Hf2LiIn (P4/mmm); PET-OMat-S (machine-learned potential); formation energy per atom 0.1 eV/atom
YNb2Ge2 (I4/mmm), same cell size and shape as YV2Ge2; mBEEF; calculated electronic band gap 0.0 eV
Ba2LuNbO6 (Fm-3m); hybrid DFT (HSE06); density 7.218 g/cm3; avg. NN distance rNN 2.203 Å; cell parameter a 8.376 Å; average of the 6 shortest interatomic distances from the Nb site 1.986 Å
In7P2Sb5 (R3m); DFT (LDA); calculated electronic band gap 0.0 eV